DFT results

Compound; Space group; System; Functional; Remark; Electron affinity [eV]
trigonal FeMo2O8Rb (10-10); P-3; 4.9 Å thick film; AM05; not the ground state; 5.97
MgZn4Se5; I-4; (100) surface, 9.0 Å film; BEEF-vdW; -; 4.61
tetragonal Cd5S4Te (100); I-4m2; 8.5 Å thick film; hybrid DFT (HSE06); -; 3.92
CaClO; -; neutral Vac_O defect in a sheet, 24 atoms per supercell; hybrid DFT (HSE06); -; 3.09
Br2S2Zr; -; freestanding sheet; DFT (r2SCAN); -; 4.56
rhombohedral Al3As2InP2 (11-20); R3m; 6.0 Å thick film; rev-vdW-DF2; -; 4.89
ZrSnO4; C2/c; (010) surface, 10.6 Å film; HISS; -; 3.72
hexagonal Ge5Si (10-10); P-62m; H-terminated 11.9 Å slab; SCAN; -; 3.50
CdHgZn3Te5; Cm; (010) surface, 6.6 Å film; hybrid DFT (HSE06); -; 3.43
monoclinic MoReSe6Ta; Cm; freestanding sheet, number of layers: 2; HSE06+D3; -; 4.05
trigonal Al2AsSb (11-20); P3m1; 4.2 Å thick film; hybrid DFT (HSE06); -; 3.55
monoclinic Pd2S3Se; Pc; freestanding sheet, number of layers: 3; DFT (r2SCAN); -; 4.74